Simulation summary

## the reaction CH3OH* + F* → CH3O* + HF* on Mo(110) precovered with 7.1 F per nm², 1.12 nm² cell
harmonic transition-state theory on optB88-vdW//rev-vdW-DF2 results
remark: the same calculation in rev-vdW-DF2 missed its lab check on clean surfaces' barriers; the layer rearranges into a higher form than its reference, and a lower one may exist; an adsorbed state may be short-lived
log10 of the backward rate constant in s⁻¹ (300 °C, per site at unit coverages): 11.0

## loss of one H from SiH2OC(CH3)(CHC(CH3)(O))* to form SiHOC(CH3)(CHC(CH3)(O))* and H* on rhodium (211)
harmonic transition-state theory on optB88-vdW//rev-vdW-DF2 results
remark: the same calculation in rev-vdW-DF2 missed its lab check on barriers; a bond is so stretched that an adsorbate may be little more than its pieces
log10 of the backward rate constant in s⁻¹ (300 °C, per site at unit coverages): 7.1

## dissociation of adsorbed SiClOH into SiOH* and Cl* on Si-terminated t-MoSi2(112) (tetragonal)
harmonic transition-state theory on RPBE//rev-vdW-DF2 results
remark: the surface itself rearranges; a lower minimum than the products' lies just after the saddle
log10 of the backward rate constant in s⁻¹ (300 °C, per site at unit coverages): 7.1

## the reaction Al(CH3)3* + RuF5* → Al(CH3)3F* + RuF4* on Ru(0001)
harmonic transition-state theory on RPBE//rev-vdW-DF2 results
remark: a bond is so stretched that an adsorbate may be little more than its pieces; a pose with a barely broken bond is lower; a lower path, on which other bonds change too, may exist; no saddle, as the path falls straight to the products; further bonds break past the saddle
log10 of the backward rate constant in s⁻¹ (300 °C, per site at unit coverages): -7.8